Calculated properties

rev-vdW-DF2 predicts that adsorbed Cl atom on O-precovered Mo(110), O precoverage 10.7 × 10¹⁴ cm⁻² (slab cell with a surface area of 1.12 nm²) (remark: the layer has a lower arrangement that the search missed) has a closest Cl(ads)–Mo(surf) contact of 2.53 Å.